DFT results

| Compound | Space group | System | Theory | Remark | Result |
|---|---|---|---|---|---|
| zinc blende MgS | - | substitutional Mn on the Mg site | r2SCAN with HSE06 band edges | - | unpaired-spin count for q = +1 4; unpaired-spin count for q = 0 5 |
| AcBi3S6 | P21/m | interstitial Bi | r2SCAN+rVV10 with HSE06 band edges | - | unpaired-spin count for q = +3 0.00; unpaired-spin count for q = +2 1; unpaired-spin count for q = +1 0.00 |
| NH$_{4}$Y(C$_{2}$O$_{4}$)(SO$_{4}$)·H$_{2}$O | P2$_{1}$/c, monoclinic | substitutional F on the O site, site 4e at 0.18 0.08 0.95 | r2SCAN+rVV10 with HSE06 band edges | - | unpaired-spin count for q = +1 0.00; unpaired-spin count for q = 0 1; unpaired-spin count for q = -1 0.00 |
| Ba3SrZn2W2O12 | R3m | V on Zn's site, site 3a at 0 0 0.12 | r2SCAN with HSE06 band edges | further charges may be stable | unpaired-spin count for q = +3 0.00; unpaired-spin count for q = +2 1; unpaired-spin count for q = +1 2; unpaired-spin count for q = 0 3 |
| KCuZrSe$_{3}$ | Cmcm, orthorhombic | substitutional F on the Se site, site 8f at 0 0.38 0.55 | r2SCAN with HSE06 band edges | further charges may be stable | unpaired-spin count for q = +1 0.00; unpaired-spin count for q = 0 1 |
| corundum-type In$_{2}$O$_{3}$ | R-3c, rhombohedral | substitutional Zn on the In site | r2SCAN with HSE06 band edges | - | unpaired-spin count for q = 0 1; unpaired-spin count for q = -1 0.00 |
| zinc blende ZnS | - | native Zn interstitial | r2SCAN with HSE06 band edges | - | unpaired-spin count for q = +2 0.00; unpaired-spin count for q = +1 1; unpaired-spin count for q = 0 0.00 |
| wolframite-type MgMoO$_{4}$ | - | substitutional N on the O site, site 4g at 0.24 0.12 0.6 | r2SCAN with HSE06 band edges | further charges may be stable | unpaired-spin count for q = +3 0.00; unpaired-spin count for q = +2 1; unpaired-spin count for q = -1 0.00 |
| GaAlTe$_{2}$ | P-6m2, hexagonal | Te-site vacancy, site 2i at 2/3 1/3 0.14 | r2SCAN+rVV10 with HSE06 band edges | further charges may be stable | unpaired-spin count for q = 0 0.00; unpaired-spin count for q = -1 1 |
| ScI$_{3}$ | R-3, rhombohedral | substitutional Zr on the Sc site | r2SCAN+rVV10 with HSE06 band edges | - | unpaired-spin count for q = +1 0.00; unpaired-spin count for q = 0 1; unpaired-spin count for q = -1 2 |
| Ca$_{4}$Ta$_{2}$O$_{9}$ | P2$_{1}$/c, monoclinic | substitutional N on the O site, site 4e at 0.48 0.21 0.22 | r2SCAN with HSE06 band edges | further charges may be stable | unpaired-spin count for q = +3 0.00; unpaired-spin count for q = +2 1; unpaired-spin count for q = +1 0.00; unpaired-spin count for q = 0 1; unpaired-spin count for q = -1 0.00 |
| cubic Sc2O3 | Ia-3 | H on O's site | r2SCAN with HSE06 band edges | - | unpaired-spin count for q = +1 0.00; unpaired-spin count for q = 0 1; unpaired-spin count for q = -1 0.00 |